Calculated properties

Crystal & System & Functional & Remark & Result \\
\hline
clean Ru(0001) surface & tricarbonyl(1,3-cyclohexadiene)ruthenium adsorbed on a full inhibitor layer of 3-hexyne (bound by hexyne → C6H9* + ½ H2; 3.2 per nm²), slab cell with a surface area of 1.57 nm² & transition-state theory on optB88-vdW//r2SCAN+rVV10 & not checked against measurements; with estimated vibrations & log10 of the first-order rate constant for molecular desorption in s⁻¹ at 150 °C 12.2 \\
the aqueous equilibrium [Ce(H2O)9]⁴⁺ + C4H4O6²⁻ ⇌ [Ce(C4H4O6)(H2O)6]²⁺ + 3 H2O & ligand, in any protonation state: L-tartrate & ωB97M-V/SMD//B3LYP-D4 with 12 explicit outer waters & this method missed its lab check; the method's mean absolute error on like measurements is 1.8 log units & log10 K$_{assoc}$ at T = 25 °C 9.7; standard reaction free energy ΔG° at 25 °C -55.3 kJ/mol \\
[Ni(OH)$_{3}$(H$_{2}$O)$_{3}$]⁻ dissolved in water & octahedrally coordinated, triplet spin state & ωB97M-V/SMD//B3LYP-D4 with 12 explicit outer waters & - & average summed intrinsic atomic orbital charge of the outer-sphere waters -0.46 e \\
gaseous MoOBr3⁻ & triplet, anion of: tribromooxomolybdenum & ωB97M-V//ωB97X-D3(BJ) & the singlet is spin-contaminated, so the true gap is probably about twice this & relative electronic energy of the singlet (triplet = 0) 0.31 eV \\
adsorbed (CH3)3Ga on a bare InP(110) surface & coverage 0.68 per nm², reacted: split into GaC2H6 (on P) and CH3 (on In), 1 Ga-C bond opened & HSE06-D3//r2SCAN+rVV10 & the same calculation in r2SCAN+rVV10 missed its lab check; other products may be lower & E$_{ads}$ for reactive adsorption from the gas phase (negative if exothermic) -1.57 eV \\
N at the coincidence interface of Ru(0001) with N-terminated wurtzite AlN(000-1) & area per solute 0.76 nm², supercell with 4:3 surface cells, rotation angle 30°, in-plane strains in AlN of 0.5% and 0.5% & DFT (r2SCAN) & this method missed its lab check; an idealized interface, with no sites tried inside the AlN; includes a transfer of charge that parted faces wouldn't have & Δ(2γ_int) per solute atom in the Rice-Wang model, solute on the AlN fracture surface (negative = embrittling) -1.21 eV; change in ideal work of separation per unit area on solute segregation, solute remaining on the AlN surface -0.26 J m-2 \\
breaking of the Si–O linkage by HF in water for phosphosilicate glass modeled as the Si(OH)$_{3}$-OPO(OH)$_{2}$ cluster & 1 M etchant, 3 more waters treated explicitly, associative channel, distinct from the lowest-lying path found & DLPNO-CCSD(T)/CBS//B3LYP-D4 plus ωB97M-V/SMD solvation & this method missed its lab check & Gibbs free energy of activation ΔG‡ at 25 °C for the greatest climb from the reactants or any previously reached minimum 45.1 kJ/mol \\
wurtzite AlN with 33.3% Ga on the cation sublattice & unstressed, disorder represented by a single Al$_{32}$Ga$_{16}$N$_{48}$ quasirandom cell & hybrid DFT (HSE06) & this method missed its lab check & theoretical electronic band gap (counting any defect levels) 4.73 eV \\
(2×1)-reconstructed Ge(100) surface with each dimer atom capped by a single Cl & etch step (*Ge)2(*GeCl)GeCl + MeOH(g) → (*Ge)2(*GeCl)Ge(OCH3) + HCl(g) (MeOH replacing Cl), 1.28 nm² slab model & transition-state theory on HSE06-D3(BJ)//r2SCAN+rVV10 with a ωB97M-V cluster correction & r2SCAN+rVV10 missed its lab check on barriers; the products lie above the transition state; the saddle may be that of another motion & log₁₀[r(1 Torr, 25 °C)/s⁻¹] for reaction from the gas phase (r per free site) -5.1; log₁₀[r(1 Torr, 250 °C)/s⁻¹] for reaction from the gas phase (r per free site) -2.5; log₁₀[r(1 Torr, 600 °C)/s⁻¹] for reaction from the gas phase (r per free site) -0.8; log10 k (k in s⁻¹, reaction from the adsorbed state, 25 °C) 1.5; log10 k (k in s⁻¹, reaction from the adsorbed state, 250 °C) 6.1; log10 k (k in s⁻¹, reaction from the adsorbed state, 600 °C) 8.5 \\
low-density amorphous InGaZnO$_{4}$ (mass density 4.75 g/cm³) containing an F_i defect & site of a threefold-coordinated fluoride anion at charge -1, F–Zn distances of 1.96, 2.15 and 2.27 Å, Fermi energy at the conduction band edge, with respect to ½F$_{2}$ & DD-PBE0 & a learned potential made the glass; not checked against measurements; one site in one model & ΔE$_{f}$ (charge -1) -4.26 eV \\
a 4-atom In cluster on bare AlN(10-10) & lowest form found, unreacted with the surface & r2SCAN+rVV10 & this method missed its lab check & energy per atom to break the cluster up completely into isolated adatoms on the surface 0.37 eV; E_(N−1) + E$_{1}$ − E$_{N}$ (adsorbed clusters and isolated adatom) 0.65 eV; E$_{b}$/n relative to isolated gas-phase atoms (positive = bound) 2.56 eV; energy required to break up into separate 2- and 2-atom clusters on the surface 1.13 eV \\
the reaction CH3OH* → CH3* + OH* on Mo(110) & - & harmonic transition-state theory on rev-vdW-DF2 & this method missed its lab check on barriers; a lower path, on which other bonds change too, may exist & base-10 logarithm of the forward reaction rate constant in s⁻¹ at 200 °C 3.6; base-10 logarithm of the forward reaction rate constant in s⁻¹ at 300 °C 5.3; base-10 logarithm of the forward reaction rate constant in s⁻¹ at 400 °C 6.5; log₁₀(k_−1/s⁻¹), reverse step, per site with θ = 1 for each reacting adsorbate, T = 300 °C -11.9; log10 of the reaction probability per gas-surface collision at 300 °C -3.8 \\